PBEsol gives InN2Sc (R-3m, rhombohedral) (+1.6% [0001] uniaxial strain, lateral dimensions fixed) a hole effective mass (harmonic mean over directions) of 0.409 m_0, a strain energy of 3.190 meV/atom and a uniaxial stress σ (positive in tension) of 5.619 GPa.
PBE predicts that YSc2In3N6 (Cm) (+2.4% biaxial strain in the (001) plane) (remark: doubtful) has a hole effective mass (harmonic mean over directions) of 0.897 m_0.
PBE+D3(BJ) predicts that a freestanding sheet of GeI4Sn (strained -0.75% along both in-plane axes) (remark: doubtful) has a hole effective mass (harmonic mean over directions) of 1.244 m_0.
PBEsol gives TaNbO5 (P2/m) (at 20 GPa) a hole effective mass (harmonic mean over directions) of 2.373 m_0.
PBEsol gives cubic perovskite CsCdF3 (Pm-3m) (+3% biaxial strain in the (111) plane) (remark: doubtful) a hole effective mass (harmonic mean over directions) of 1.055 m_0.
PBEsol predicts that Al2GaInO6 (R3, rhombohedral) (ε_biax = -2.4% in the (10-10) plane) (remark: doubtful) has a hole effective mass (harmonic mean over directions) of 1.691 m_0.
mBJ predicts that O3ScY (R3c, rhombohedral) (-2.25% [0001] uniaxial strain) has a hole effective mass (harmonic mean over directions) of 1.855 m_0.
PBE gives As2BaO8Pb2 (P1, triclinic) (ε_biax = -1% in the (010) plane) a hole effective mass (harmonic mean over directions) of 1.788 m_0, a strain energy of 0.933 meV/atom and a mean in-plane stress (negative in compression) of -0.923 GPa.
r2SCAN+D4 predicts that Br3Cl3Cs2Tl2 (Fmm2, orthorhombic) (+1.6% [010] uniaxial strain) (remark: doubtful) has a hole effective mass (harmonic mean over directions) of 0.566 m_0.
r²SCAN predicts that MgO3Si (Cm, monoclinic) (pressurized to 2.5 GPa) (remark: doubtful) has a hole effective mass (harmonic mean over directions) of 1.676 m_0.
PBEsol gives Ag2SiTe3 (Cc) (remark: doubtful: the gap is so narrow that the bands may be inverted) a hole effective mass (harmonic mean over directions) of 0.238 m_0.
PBEsol predicts that LaLuO8Ta2 (C2, monoclinic) (ε_biax = -1.2% in the (100) plane) (remark: doubtful) has a hole effective mass (harmonic mean over directions) of 2.266 m_0.
PBEsol gives spinel CdAl2O4 (Fd-3m) (remark: doubtful) a hole effective mass (harmonic mean over directions) of 0.719 m_0.
optB88-vdW gives Cl3Cu4I (P-43m, cubic) (ε_biax = -1% in the (111) plane) a hole effective mass (harmonic mean over directions) of 0.677 m_0, a strain energy of 1.062 meV/atom and a mean in-plane stress (negative in compression) of -0.638 GPa.
PBE gives Br2Cl3Cs2IPb2 (Pmm2, orthorhombic) (+2% equibiaxial strain in (001), other strain components zero) a hole effective mass (harmonic mean over directions) of 0.183 m_0.
RPBE gives O4SiSn (F-43m, cubic) (pressurized to 1.5 GPa) (remark: doubtful) a hole effective mass (harmonic mean over directions) of 2.574 m_0.
PBE gives Br3Cl3Cs2Sr2 (P-4m2, tetragonal) (remark: doubtful) a hole effective mass (harmonic mean over directions) of 2.362 m_0.
LAK gives MgSnO2 (Imma) (-3.6% uniaxial strain along [010], other dimensions held) (remark: doubtful) a hole effective mass (harmonic mean over directions) of 0.633 m_0.
r²SCAN gives CdGeMgO6Sn (R3, rhombohedral) a hole effective mass (harmonic mean over directions) of 1.914 m_0.
LDA gives BiSeI (Pnma) (on the lattice of BiSI) (remark: doubtful) a hole effective mass (harmonic mean over directions) of 0.527 m_0.
WC predicts that YIn2N3 (P-3m1) has a hole effective mass (harmonic mean over directions) of 0.614 m_0, a Voigt–Reuss–Hill shear modulus of 97.51 GPa, a Young's modulus (Voigt–Reuss–Hill average) of 246.2 GPa, a single-crystal elastic constant C11 of 324.7 GPa and a single-crystal elastic constant C12 of 105.6 GPa.
r2SCAN+D4 predicts that Mg5Zn2O7 (C2/m) (+1.5% uniaxial strain along [010]) has a hole effective mass (harmonic mean over directions) of 2.086 m_0.
PBEsol predicts that HfSi2N4 (R3m) (-2% biaxial strain in the (11-20) plane) has a hole effective mass (harmonic mean over directions) of 1.030 m_0, a strain energy of 7.490 meV/atom and a mean in-plane stress (negative in compression) of -5.905 GPa.
vdW-DF-cx predicts that MgN2Sn (I-42d, tetragonal) has a hole effective mass (harmonic mean over directions) of 0.340 m_0.
optB88-vdW gives GaInO3 (R32, rhombohedral) (ε_biax = -0.5% in the (11-20) plane) (remark: doubtful) a hole effective mass (harmonic mean over directions) of 2.175 m_0.
PBEsol gives AlO3Sc (R32, rhombohedral) (pressurized to 4 GPa) (remark: doubtful) a hole effective mass (harmonic mean over directions) of 1.721 m_0.
PBE predicts that MgO2Zn (P-4m2, tetragonal) (-2.4% equibiaxial strain in (110), other strain components zero) has a hole effective mass (harmonic mean over directions) of 0.836 m_0, a strain energy of 12.62 meV/atom and a mean in-plane stress (negative in compression) of -6.912 GPa.
r2SCAN+rVV10 predicts that BN2Sc (Pmm2, orthorhombic) has a hole effective mass (harmonic mean over directions) of 1.199 m_0.
PBE gives GaN2Sc (Pmc21, orthorhombic) (remark: doubtful) a hole effective mass (harmonic mean over directions) of 3.040 m_0.
optB88-vdW predicts that CsRbClI (P4mm) (-2.4% biaxial strain in the (001) plane) (remark: doubtful) has a hole effective mass (harmonic mean over directions) of 1.162 m_0.
mBJ predicts that Se4TeZn5 (I-4m2, tetragonal) (remark: doubtful) has a hole effective mass (harmonic mean over directions) of 0.450 m_0.
mBJ gives rutile GeO2 (P42/mnm, tetragonal) (pressurized to 4.5 GPa) a hole effective mass (harmonic mean over directions) of 1.624 m_0.